{"compound": "Ag1 As3 La2 Ni4", "space_group": "P-4m2", "method": "r2SCAN", "E_form [eV atom⁻¹]": -0.76}
{"compound": "Hf3 N2 O3", "space_group": "Cm", "method": "r2SCAN", "E_form [eV atom⁻¹]": -2.93}
{"compound": "Sc1 Y5", "space_group": "Cm", "method": "r2SCAN", "E_form [eV atom⁻¹]": 0.02}
{"compound": "La2Pt5Zn3", "space_group": "Ibam", "method": "r2SCAN", "E_form [eV atom⁻¹]": -0.89}
{"compound": "LaSc2Ni9", "space_group": "P63/mmc", "method": "r2SCAN", "E_form [eV atom⁻¹]": -0.37}
{"compound": "TiMo2Si6", "space_group": "C222", "method": "r2SCAN", "E_form [eV atom⁻¹]": -0.47}
{"compound": "Sc2OsGa", "space_group": "P4/mmm", "method": "r2SCAN", "E_form [eV atom⁻¹]": -0.64}
{"compound": "PaC (protactinium monocarbide)", "space_group": "Fm-3m", "method": "r2SCAN", "E_form [eV atom⁻¹]": -0.57}
{"compound": "Mn9Al2Si8O24(OH)8", "space_group": "P-1", "method": "r²SCAN+U", "E_form [eV atom⁻¹]": -2.44}
{"compound": "Mn3 O16 P4 Sn1", "space_group": "Pm", "method": "r²SCAN+U", "E_form [eV atom⁻¹]": -2.31}
{"compound": "Au3 Mg1 Sc2", "space_group": "P-3m1", "method": "r2SCAN", "E_form [eV atom⁻¹]": -0.81}
{"compound": "Ba2 Fe1 In1 O6", "space_group": "P4/mmm", "method": "r²SCAN+U", "E_form [eV atom⁻¹]": -2.15}
{"compound": "Ag1 Al1 Ga1 Zn2", "space_group": "P2_1/m", "method": "r2SCAN", "E_form [eV atom⁻¹]": 0.05}
{"compound": "RbUSeS", "space_group": "R3m", "method": "r²SCAN+rVV10", "E_form [eV atom⁻¹]": -1.66}
{"compound": "AgIrTe2", "space_group": "R-3m", "method": "r²SCAN+rVV10", "E_form [eV atom⁻¹]": -0.10}
{"compound": "Zr2PdGe2", "space_group": "C2/m", "method": "r2SCAN", "E_form [eV atom⁻¹]": -0.86}
{"compound": "PuSe2 (plutonium diselenide)", "space_group": "P4/nmm", "method": "r2SCAN", "E_form [eV atom⁻¹]": -1.65}
{"compound": "C2 K1 Ni1 O6", "space_group": "R-3", "method": "r²SCAN+U", "E_form [eV atom⁻¹]": -1.53}
{"compound": "Mo1 O8 Rb1 S2", "space_group": "P-3", "method": "r²SCAN+U", "E_form [eV atom⁻¹]": -1.86}
{"compound": "Fr2CaCl4", "space_group": "I4/mmm", "method": "r²SCAN+rVV10", "E_form [eV atom⁻¹]": -2.55}
{"compound": "Ba3 Pb5", "space_group": "Cmcm", "method": "r2SCAN", "E_form [eV atom⁻¹]": -0.68}
{"compound": "Ac2 Br2 Cd1 N2", "space_group": "C2/m", "method": "r²SCAN+rVV10", "E_form [eV atom⁻¹]": -1.55}
{"compound": "Au1 Bi1 Ni1", "space_group": "F-43m", "method": "r2SCAN", "E_form [eV atom⁻¹]": 0.06}
{"compound": "Ta2 V1 W5", "space_group": "I4/mmm", "method": "r2SCAN", "E_form [eV atom⁻¹]": -0.07}
{"compound": "Cs1 Fe1 Mo2 O8", "space_group": "P-3m1", "method": "r²SCAN+U", "E_form [eV atom⁻¹]": -1.99}
{"compound": "Fe2 Pd9 Ti1", "space_group": "P4/mmm", "method": "r2SCAN", "E_form [eV atom⁻¹]": -0.32}
{"compound": "Ba12 Mg1 Zn5", "space_group": "Immm", "method": "r2SCAN", "E_form [eV atom⁻¹]": -0.10}
{"compound": "Cl6 Ti1 U1", "space_group": "C2/m", "method": "r²SCAN+U+rVV10", "E_form [eV atom⁻¹]": -2.01}
{"compound": "Pt2SnGe2", "space_group": "C2/m", "method": "r2SCAN", "E_form [eV atom⁻¹]": -0.39}
{"compound": "Au1 Bi2 Cs1 K4", "space_group": "P6_3/mmc", "method": "r²SCAN+rVV10", "E_form [eV atom⁻¹]": -0.52}
{"compound": "Br6 K2 Ra1", "space_group": "P-1", "method": "r²SCAN+rVV10", "E_form [eV atom⁻¹]": -1.69}
{"compound": "La1 Rb1 Te3 Zn1", "space_group": "Cmcm", "method": "r²SCAN+rVV10", "E_form [eV atom⁻¹]": -1.33}